DFT results

rev-vdW-DF2 gives Pd_3 cluster on the clean InP(110) surface (lowest-energy isomer located, incl. any surface reaction) (remark: the same calculation in r2SCAN+rVV10 missed its lab check; it reacts with the surface, and a lower structure may well be missing) a formation energy per atom with respect to bulk metal of 0.09 eV and a binding energy per atom relative to free atoms (positive = bound) of 3.94 eV. DFT-PBEsol predicts that a 6-atom Nb cluster on bare GaN(10-10) (lowest form found, unreacted with the surface) (remark: the same calculation in r2SCAN+rVV10 missed its lab check; a larger cell may hold a lower, longer shape; rests on an intact structure that is metastable against reacting with the surface; the flat form isn't level) has a formation energy per atom with respect to bulk metal of 1.54 eV, a fragmentation energy, N → 4 + 2 atoms, both fragments adsorbed of 1.83 eV and a fragmentation energy, N → 3 + 3 atoms, both fragments adsorbed of 1.70 eV. DFT-PBEsol gives a cluster of 6 Al atoms on the clean rutile TiO2(110) surface (most stable configuration found, no reaction with the surface) (remark: the same calculation in r2SCAN+rVV10 missed its lab check; a much lower form counts as reacted only by a slightly stretched bond; rests on an intact structure that is metastable against reacting with the surface; the program warned about an electronic state; depends on the slab's thickness) a formation energy per atom with respect to bulk metal of -0.05 eV and a binding energy per atom relative to free atoms (positive = bound) of 3.86 eV. r²SCAN+rVV10 gives the Fe_5 cluster on α-cristobalite SiO2(101) (2.4 OSiMe3/nm², 2.4 OH/nm²) (most stable configuration found, no reaction with the surface) (remark: this method missed its lab check; may include a change of the surface itself; an atom lies within the surface; rests on an intact structure that is metastable against reacting with the surface) a formation energy per atom with respect to bulk metal of 2.39 eV, a binding energy per atom relative to free atoms (positive = bound) of 2.50 eV and a fragmentation energy, N → 3 + 2 atoms, both fragments adsorbed of 3.98 eV.